Within r2SCAN+rVV10 on rescaled PBEsol geometries, TiN(553) (space group Fm3̄m) (stepped surface vicinal to Ti-ended (111), unreconstructed, PBEsol ground-state edge termination at mid-range μ, 3-fold coordinated Ti as least-coordinated atom, 0.67 more N atoms per period than bulk and terraces) (remark: not checked against measurements; run without spin, though a magnetic state lies lower) is found to have a surface energy (chemical potentials midway between the pure elements' limits) of 3.92 J/m2.
a free-standing (100) film of 6 cation layers cut from antipolar orthorhombic (Pbca) Hf0.5Zr0.5O2 (indexed on a 10.0 × 5.2 × 5.1 Å cell, Hf and Zr in alternate planes, at +1.5% biaxial strain, bare) was studied in PBEsol on r2SCAN+rVV10 geometries (remark: not checked against measurements; it may have no barrier to the lower form; only metastable), where its surface energy (mean of both faces, relative to the equally strained crystal) equals 1.73 J/m2, its energy relative to the bulk monoclinic (P21/c) phase without strain equals 555.6 meV per cation and its magnitude of the difference between its faces' vacuum levels equals 0.00 eV.
Within HSE06 on r2SCAN+rVV10 geometries, an unsupported 6-cation-layer ZrO₂ (100) slab cleaved from the centrosymmetric orthorhombic Pbcn phase (Miller indices referred to a 5.0 × 5.6 × 5.2 Å cell, NH substituted for O, 1 per 29 Å² surface cell on each side) (remark: not checked against measurements; the Pbcn crystal isn't quite a minimum; it may have no barrier to the lower form; only metastable) is found to have a surface energy (mean of both faces, relative to the crystal and free NH3 and H2O at 0 K) of 2.42 J/m2 and an energy relative to the bulk monoclinic (P21/c) phase and free NH3 and H2O at 0 K of 844.4 meV per cation.
Within PBEsol, Pt(100) (space group Fm3̄m) (unreconstructed surface) (remark: not checked against measurements) is found to have a surface energy of 2.24 J/m2. Measurements on Pt (Fm-3m) find a mean surface energy of 2.28 J/m² (at the melting point).